First-principles data

Q: What does r2SCAN + T-matrix and Boltzmann transport give for Cd substituting for Mg (Cd<sub>Mg</sub>) in MgO (neutral, defect concentration 1 × 10²⁰ cm⁻³) (remark: this method missed its lab check)?
A: The phonon thermal conductivity at 300 K with mean free paths limited to 20 nm by boundary scattering is 17.0 W/(m·K), the phonon thermal conductivity at 300 K with mean free paths limited to 100 nm by boundary scattering is 25.9 W/(m·K) and the phonon thermal conductivity at 300 K with mean free paths limited to 1000 nm by boundary scattering is 33.5 W/(m·K).

Q: What does B3LYP-D4/C-PCM give for the intermediate in the aqueous cleavage of the Si-Si bond of Si(OH)3-SiH3 (a cluster model of silicon) by HF (6 further explicit waters, etchant at 1 mol/L, associative path; at this point: adduct)?
A: The Si-Si bond distance (bond to the leaving group) is 2.353 angstrom, the Si–F bond distance (new bond) is 1.789 angstrom and the bond angle between the newly attached and departing groups is 86 degrees.